First-principles data

1. ZnO (space group F-43m), -2.4% uniaxial strain along [110], other dimensions held: CHGNet 0.3.0 (machine-learned potential) strain energy 3.955 meV/atom, applied uniaxial stress (σ > 0 for tension) -4.360 GPa
2. Zn4InGaO7 (space group No. 194), biaxially strained by -1.2% in the (11-20) plane: PBEsol strain energy 2.295 meV/atom, average of the two in-plane principal stresses (tension taken as positive) -2.572 GPa